crystal, space group, case, experiment, functional, remark, result
Ca-Mg-Hg-Al compound CaMgHg2Al2, "P-3m1, No. 164", -, -, HSEsol, -, calculated bandgap 0.00 eV
ThOF2, "Pmmn, No. 59", -, -, PBEsol, -, cell volume per atom 12.4 A^3/atom
SrCa3Co2Ag2N2, "Fmmm, No. 69", -, -, PBEsol, -, G_Hill 43.48 GPa; E_VRH 110.3 GPa; Poisson's ratio νH in the Hill approximation 0.268; longitudinal wave velocity of the polycrystalline aggregate 5.144 km s⁻¹; polycrystalline transverse sound velocity 2.895 km s⁻¹; Debye characteristic temperature from elastic data 364.4 K
scandium zirconium manganese antimonide (Sc3Zr3MnSb2), "P-62m, No. 189", at 1 GPa, -, PBEsol, -, total magnetic moment per atom 0.08 μB/atom
CdMg3Se4, Pmm2, -, -, MACE-MPA-0 (machine-learned potential), -, cell volume per atom 27.8 A^3/atom
Y3Rh2PdIn3, P-62m, -, -, r²SCAN, -, enthalpy of formation -0.87 eV atom⁻¹
Sc5Co4Sn, P4/mmm, -, -, PBEsol, -, enthalpy of formation -0.41 eV atom⁻¹
MnPtNi2, P4/mmm, -, -, PBEsol, -, total magnetic moment per atom 1.13 μB/atom
SiI3At, "Pmn21, No. 31", -, -, PET-MAD-S 1.6+D3(BJ) (machine-learned potential), without LO-TO splitting, top zone-centre optical mode 401 cm⁻¹
calcium iron iridium germanide (CaFeIrGe2), "I-4m2, No. 119", +1.5% biaxial strain in the (100) plane, -, HSE06, -, total magnetic moment per atom 0.65 μB/atom
C10H4F2O2S, "Pnma, No. 62", -, -, optPBE-vdW, -, enthalpy of formation -0.33 eV atom⁻¹
GeAs2Te4, "R-3m, No. 166", R-3m order with 40% unlike pairs, "GeAs2Te4 (trigonal, R-3m): a = 4.083, c = 40.38 Å, density 6.26 g/cm³ (X-ray density)", r2SCAN+rVV10, -, unit cell dimension a 4.095 Å; c lattice constant 40.10 Å; D_calc 6.269 g/cm³; mean nearest-neighbour (NN) spacing 2.878 Å